First-principles data

| formula | symmetry | method | density of states N(E) averaged over approximately E_F ± 0.2 eV [states/eV per atom] |
|---|---|---|---|
| L12 LaPb3 | Pm-3m | DFT (r2SCAN) | 0.643 |